Simulation summary

When Ag diffusion along the coincidence interface of Ir(111) with O-terminated α-quartz SiO2(0001) (matched at 13:4 surface cells, rotated by 13.9°, SiO2 strained by -0.4% and -0.4%) is calculated with RPBE (remark: the same calculation in r2SCAN missed its lab check; an idealized interface), the ΔE for moving the solute from its most stable bulk Ir site to the segregation site (negative = downhill) is -1.72 eV.